Formula; Space group; Case; experiment; Functional; Calculated bandgap energy [eV]
tantalum(V) oxide (Ta2O5); Cmmm; under biaxial strain of +0.5% in the (100) plane; Ta2O5 (phase not stated): band gap = 4.0 eV (n-type); r2SCAN+rVV10; 2.6